Task: estimate the HSE06 result for Ag at an interstitial site in monoclinic hafnium dioxide in P2_1/c (charge +2, spin 1/2, about Ci symmetry, nucleus: O with 1 Ag at 2.07 Å and 3 Hf at 2.13 to 2.23 Å, 2.07 Å from the atom with the most spin, mean of 2 alike).
Answer: ¹⁷O hyperfine coupling (A_xx + A_yy + A_zz)/3 -31.3 MHz, anisotropic ¹⁷O hyperfine coupling constant b (A∥ = a + 2b) -26.8 MHz, ¹⁷O C_Q -4.40 MHz, η 0.42, ∫(ρ↑ − ρ↓) dV over the atom's Voronoi cell 0.153 electrons and integrated s spin density inside the atomic PAW sphere 0.005 electrons

Task: estimate the DD-PBE0 on HSE06 geometries result for Ga on Si's site next to interstitial K in alpha-quartz SiO2 in P3221 (charge +1, spin 1/2, about C1 symmetry, nucleus: O with 1 Si at 1.62 Å, 1 Ga at 1.81 Å and 1 K at 2.77 Å, 2.47 Å from the atom with the most spin) (remark: HSE06, which gave the structure, may spread the hole too far).
Answer: ¹⁷O hyperfine coupling (A_xx + A_yy + A_zz)/3 -27.6 MHz, anisotropic ¹⁷O hyperfine coupling constant b (A∥ = a + 2b) -24.4 MHz and ∫(ρ↑ − ρ↓) dV over the atom's Voronoi cell 0.134 electrons